First-principles data

We ran r²SCANh on Cu2ZnPtO4 [Cmmm, No. 65] and found that its E_f is -0.9 eV atom⁻¹.
We ran r2SCAN on Cu2GeO3 [P-1, No. 2] and found that its E_f is -1.1 eV atom⁻¹.
When TbNiC2 [Amm2, No. 38] is calculated with r2SCAN, the E_f is -0.5 eV atom⁻¹.
When Zr2Se3 [C2/m] is calculated with r²SCAN+rVV10, the E_f is -1.6 eV atom⁻¹.
We ran r²SCAN+rVV10 on BeGeN2 [Pna21] and found that its E_f is -0.8 eV atom⁻¹.
When ZnAlAsSe [R3m, No. 160] is calculated with r2SCAN, the E_f is -0.7 eV atom⁻¹.
We ran r2SCAN on GdNbO3 [P2_1, No. 4] and found that its E_f is -3.3 eV atom⁻¹.
We ran r²SCAN+rVV10 on GeIr2S3 [P2_1, No. 4] and found that its E_f is -0.5 eV atom⁻¹.
We ran HSE06 on LaAlTeO6 [P-6c2, No. 188] and found that its E_f is -2.5 eV atom⁻¹.
When (SF3)(BF4) [P213] is calculated with rev-vdW-DF2, the E_f is -2.2 eV atom⁻¹. Experimentally, (SF3)(BF4) (phase not stated) has a formation enthalpy of -2025 kJ/mol, or -2.332 eV/atom (298 K).
We ran r2SCAN on CaZnAlSbO6 [P4_2/n, No. 86] and found that its E_f is -2.4 eV atom⁻¹.
We ran r2SCAN on Sr3Hg2H4 [I4/mmm] and found that its E_f is -0.6 eV atom⁻¹.
When Ti3WN4 [Pm-3m, No. 221] is calculated with r2SCAN, the E_f is -1.4 eV atom⁻¹.
We ran r2SCAN on Sc2Ti5O13 [P-1] and found that its E_f is -3.4 eV atom⁻¹.
When Y4Ga2O9 [P21/c] is calculated with r2SCAN, the E_f is -3.3 eV atom⁻¹.
When Mg2Cu3Al8Ge2 [I4/mmm, No. 139] is calculated with r2SCAN, the E_f is -0.2 eV atom⁻¹.
When NdRhSe3 [Cmcm, No. 63] is calculated with r2SCAN, the E_f is -1.3 eV atom⁻¹.
We ran r²SCAN+rVV10 on Na2NbN2 [R-3m, No. 166] and found that its E_f is -0.8 eV atom⁻¹.
When Sc2PdB3C3Bi [P-6, No. 174] is calculated with r2SCAN, the E_f is -0.5 eV atom⁻¹.
When Cs2HfWB2O9 [P2_12_12_1, No. 19] is calculated with r2SCAN, the E_f is -2.7 eV atom⁻¹.
We ran r2SCAN on Hf3ZrO8 [P-1, No. 2] and found that its E_f is -3.8 eV atom⁻¹.
When HgTe2 [P-4m2, No. 115] is calculated with r²SCAN+rVV10, the E_f is 0.2 eV atom⁻¹.
We ran r2SCAN on CaMgSn3O8 [P63mc] and found that its E_f is -2.2 eV atom⁻¹.
We ran r2SCAN on KHfSb [P4/nmm, No. 129] and found that its E_f is -0.4 eV atom⁻¹.
We ran r2SCAN on CdS (cadmium sulphide) [R3m, No. 160] and found that its E_f is -0.8 eV atom⁻¹. Experimentally, CdS (P63mc) has a formation enthalpy of -161.9 kJ/mol (single crystal, 298 K).
We ran r²SCANh on VO (vanadium monoxide) [P6_3/mmc, No. 194] and found that its E_f is -2.5 eV atom⁻¹. Experimentally, VO (cubic, Fm-3m) has a formation enthalpy of -432 kJ/mol.
When CrWMo2S8 [Cmcm, No. 63] is calculated with HSE06+D3, the E_f is -0.8 eV atom⁻¹.
When Mg5Rh6Tl [Immm] is calculated with r2SCAN, the E_f is -0.4 eV atom⁻¹.
When Cs2Hg3NiO6 [R-3, No. 148] is calculated with r²SCAN+U, the E_f is -0.8 eV atom⁻¹.
When Li3Pd2CuH9 [P4/mmm, No. 123] is calculated with r2SCAN, the E_f is -0.2 eV atom⁻¹.
We ran r2SCAN on GdFeNi4 [Pmma, No. 51] and found that its E_f is -0.3 eV atom⁻¹.
When Hf3V4O16 [P-1] is calculated with r²SCAN+U, the E_f is -2.9 eV atom⁻¹.